First-principles data

Task: estimate the r²SCAN + spin-orbit coupling result for conduction electrons in SnGa2O4 (space group Ama2, no. 40).
Answer: thermopower S with 1e+18 carriers/cm³ at 300 K -575 μV/K, thermopower S with 1e+19 carriers/cm³ at 300 K -380 μV/K, thermopower S with 1e+20 carriers/cm³ at 300 K -210 μV/K and thermopower S with 1e+21 carriers/cm³ at 300 K -79 μV/K

Q: What does r²SCAN + spin-orbit coupling give for conduction electrons in cobalt phosphoselenide (space group Pbca, no. 61) (remark: The undoped crystal's own electrons and holes change the coefficient by 10 μV/K or more up to 10¹⁹ per cm³ at 900 K, and the second set's often at heavier doping and lower temperature too. Those values hang on the gap, and on giving electrons and holes the same relaxation time. r2SCAN usually makes a gap too narrow. HSE06 gives these bands a gap of 1.45 eV)?
A: The thermopower S with 1e+18 carriers/cm³ at 300 K is -559 μV/K, the thermopower S with 1e+19 carriers/cm³ at 300 K is -362 μV/K, the thermopower S with 1e+20 carriers/cm³ at 300 K is -179 μV/K and the thermopower S with 1e+21 carriers/cm³ at 300 K is -82 μV/K.

Task: estimate the r²SCAN + spin-orbit coupling result for hole-type charge carriers in WYN3 (space group R3c, no. 161).
Answer: thermopower S with 1e+18 carriers/cm³ at 300 K 676 μV/K, thermopower S with 1e+19 carriers/cm³ at 300 K 479 μV/K, thermopower S with 1e+20 carriers/cm³ at 300 K 286 μV/K and thermopower S with 1e+21 carriers/cm³ at 300 K 125 μV/K

Q: What does r²SCAN + spin-orbit coupling give for conduction electrons in C7H5NO5Sr (space group P-1, no. 2) (remark: The electrons are so heavy that they may hop rather than move in bands, which the calculation assumes)?
A: The thermopower S with 1e+18 carriers/cm³ at 300 K is -728 μV/K, the thermopower S with 1e+19 carriers/cm³ at 300 K is -530 μV/K, the thermopower S with 1e+20 carriers/cm³ at 300 K is -331 μV/K and the thermopower S with 1e+21 carriers/cm³ at 300 K is -128 μV/K.